{"compound": "elementary step Ru(PF3)* → Ru* + PF3* over the (0001) facet of ruthenium with phosphorus preadsorbed at 5.9 atoms nm⁻²", "system": "surface cell area 1.02 nm²", "method": "RPBE//rev-vdW-DF2", "remark": "the surface itself rearranges; the barrier may be too low, as DFT didn't follow the whole path", "barrier height from the adsorbed reactant to the transition state [eV]": 1.38}